| compound | space group | theory | hydrostatic piezoelectric coefficient dh [pC/N] | minimum principal piezoelectric strain coefficient for a field along the polar axis [pC/N] | largest shear piezoelectric strain constant [pC/N] | maximum thickness-shear electromechanical coupling coefficient k² [%] |
|---|---|---|---|---|---|---|
| Zn4KSb3O12 | R3 | r2SCAN meta-GGA | 0.3 | -0.5 | 9.0 | 2.7 |